First-principles data

Task: estimate the optB86b-vdW on r²SCAN geometries result for nickel impurity atoms dissolved in TaSi2 (#180) (rich limits from the elemental reference phases or the onset of spontaneous vacancy formation, neglecting secondary compound phases) (remark: the same calculation in r2SCAN missed its lab check).
Answer: activation energy for Si-vacancy-mediated diffusion at equilibrium under Ta-rich conditions, referenced to the most stable site 2.47 eV and Si-rich equilibrium activation enthalpy of diffusion via V_Si, with its most stable site as the zero of energy 3.15 eV

Task: estimate the PBEsol on r²SCAN geometries result for palladium impurity atoms dissolved in TiSi2 (#70) (rich limits from the elemental reference phases or the onset of spontaneous vacancy formation, neglecting secondary compound phases) (remark: the same calculation in r2SCAN missed its lab check; this route is in doubt).
Answer: activation energy for Si-vacancy-mediated diffusion at equilibrium under Ti-rich conditions, referenced to the most stable site 2.29 eV and Si-rich equilibrium activation enthalpy of diffusion via V_Si, with its most stable site as the zero of energy 5.11 eV